| formula | symmetry | functional | result |
|---|---|---|---|
| LaTeO4F | #12 | DFT (r2SCAN) | conduction-band density-of-states effective mass 1.0 m0; effective conduction band density of states (300 K) 2.5e+19 cm⁻³; energy separation to the next conduction band 0.56 eV; effective hole mass 8.1 m0; hole DOS effective mass 10 m0; N_v at 300 K 8.3e+20 cm⁻³ |
| Cs4CdSb2 (cesium cadmium antimonide) | #166 | r²SCAN+rVV10 | conduction-band density-of-states effective mass 0.28 m0; effective conduction band density of states (300 K) 3.8e+18 cm⁻³; energy separation to the next conduction band 0.86 eV; effective hole mass 1.6 m0; hole DOS effective mass 3.1 m0; N_v at 300 K 1.4e+20 cm⁻³ |
| Cs3Pb2SnCl9 (cesium lead tin chloride) | #164 | r²SCAN+rVV10 | conduction-band density-of-states effective mass 0.92 m0; effective conduction band density of states (300 K) 2.2e+19 cm⁻³; energy separation to the next conduction band 0.00 eV; effective hole mass 0.18 m0; hole DOS effective mass 0.17 m0; N_v at 300 K 1.8e+18 cm⁻³ |
| Cs2NbCl6 (cesium niobium chloride) | #139 | r²SCAN+rVV10 | conduction-band density-of-states effective mass 14 m0; effective conduction band density of states (300 K) 1.3e+21 cm⁻³; energy separation to the next conduction band of the same spin 0.00 eV; effective hole mass 10 m0; hole DOS effective mass 10 m0; N_v at 300 K 8.2e+20 cm⁻³ |